Computed values

At the HSE06 level, Mg2Sc2Ti2O9 (P-3c1) shows an atomic volume of 11 Å³ per atom.